Computed values

compound	symmetry	system	functional	remark	E_f [eV atom⁻¹]
Ba2LaO6Ta	Pmm2, no. 25	-	AM05	doubtful: it includes the strain energy of another functional's geometry	-2.93
CGaZr2	P6_3/mmc, no. 194	-	PET-MAD-S 1.6 (machine-learned potential)	-	-0.86
Ag2CdS2Se2Si	C2, no. 5	-	PET-OMat-S (machine-learned potential)	-	-0.41
Zr5Ta	P-62m	-	HSE06 hybrid DFT	doubtful: it includes the strain energy of another functional's geometry	0.10
Hg2Mg2SSe3	P3m1, no. 156	-	r2SCAN meta-GGA	-	-0.86
AlAu10InMn2	I4/mmm, no. 139	in the ferromagnetic phase	DFT-LDA	doubtful: it includes the strain energy of another functional's geometry	0.03
Cu3Ga3S5Se	P31m, no. 157	-	HSE06 hybrid DFT	-	-0.50
Pd3Sb	Pm-3m, no. 221	-	GGA-PBEsol	-	-0.39
Mg2Pb3S5	R3m, no. 160	-	rev-vdW-DF2	-	-0.96
LiNaO6SnTe	R3, no. 146	-	HSE06 hybrid DFT	-	-1.60
Ba2BrInO3	P4/nmm, no. 129	-	optB88-vdW	doubtful: it includes the strain energy of another functional's geometry	-2.63
HgMg2Sc	I4/mmm, no. 139	-	r²SCAN+rVV10	doubtful: it includes the strain energy of another functional's geometry	-0.27